First-principles data

1. rhombohedral KPuN2 in R-3m, No. 166: DFT-r2SCAN nearest-neighbour Pu–N distance 2.27 Å, nearest-neighbour K–N distance 2.95 Å
2. trigonal PtAlRhO6 in P-31c, No. 163: DFT-r2SCAN nearest-neighbour Al–O distance 1.88 Å, nearest-neighbour Pt–O distance 1.98 Å, nearest-neighbour Rh–O distance 1.98 Å
3. NbNi6Cu in P-6m2: DFT-r2SCAN nearest-neighbour Ni–Ni distance 2.45 Å, nearest-neighbour Ni–Cu distance 2.51 Å, nearest-neighbour Nb–Ni distance 2.54 Å
4. rhombohedral RbIrS2 in R3m, No. 160: DFT-r2SCAN nearest-neighbour Ir–S distance 2.41 Å, nearest-neighbour Rb–S distance 3.20 Å
5. monoclinic Sr2CuAg in P21/m, No. 11: DFT-r2SCAN nearest-neighbour Cu–Ag distance 2.69 Å, nearest-neighbour Sr–Ag distance 3.24 Å
6. AlS in P63/mmc: r2SCAN+rVV10 nearest-neighbour Al–S distance 2.31 Å
7. orthorhombic Sc3Fe2Ge7 in Cmmm, No. 65: DFT-r2SCAN nearest-neighbour Fe–Ge distance 2.25 Å, nearest-neighbour Sc–Ge distance 2.90 Å
8. 2H-NbSe2 in P63/mmc: r2SCAN+rVV10 nearest-neighbour Nb–Se distance 2.61 Å